First-principles data

Task: estimate the DFT-r2SCAN result for the zirconium tin boride Zr$_2$SnB (R$\bar{3}$m).
Answer: DOS within ~0.2 eV of E$_F$ 0.279 states/eV per atom